La2Ag2In3 (space group Cmcm)
functional: r²SCAN
nearest neighbours (In–In): 2.78 Å
nearest neighbours (Ag–In): 2.80 Å
nearest neighbours (La–In): 3.34 Å

V3(P2O7)2 (space group P2_1/c)
functional: r2SCAN+U
nearest neighbours (P–O): 1.49 Å
nearest neighbours (V–O): 1.94 Å

Mg2RhGe2 (space group P4/mbm)
functional: r²SCAN
nearest neighbours (Ge–Ge): 2.47 Å
nearest neighbours (Rh–Ge): 2.50 Å
nearest neighbours (Mg–Ge): 2.68 Å

Cs2PdTeO6 (space group P-3m1)
functional: r²SCAN
nearest neighbours (Te–O): 1.95 Å
nearest neighbours (Pd–O): 2.03 Å
nearest neighbours (Cs–O): 3.26 Å

Na2LiIrBr6 (space group R3)
functional: r2SCAN+rVV10
nearest neighbours (Ir–Br): 2.51 Å
nearest neighbours (Li–Br): 2.65 Å
nearest neighbours (Na–Br): 2.84 Å

Sr4Zn (space group I4/m)
functional: r²SCAN
nearest neighbours (Sr–Zn): 3.41 Å

Y3Mg3IrCuAl (space group P-6)
functional: r²SCAN
nearest neighbours (Mg–Cu): 2.69 Å
nearest neighbours (Y–Ir): 2.87 Å
nearest neighbours (Mg–Al): 2.96 Å

Fe2IrPd (space group Pmmm)
functional: r²SCAN
nearest neighbours (Fe–Ir): 2.60 Å
nearest neighbours (Fe–Pd): 2.66 Å